Formula	Case	Method	Remark	Isotropic ¹¹⁹Sn hyperfine coupling constant A_iso [MHz]	¹¹⁹Sn dipolar hyperfine coupling T (A∥ = a_iso + 2T) [MHz]
tetragonal rutile tin dioxide	Mg at the Sn position, charge +1, spin 3/2, about Cs symmetry, nucleus: Sn with 6 O at 2.02 to 2.20 Å, 2.2 Å from the atom with the most spin, mean of 2 alike	HSE06	a lower, rearranged state exists; the ground state is unsure; the isotropic part lacks core polarization	42.2	1.89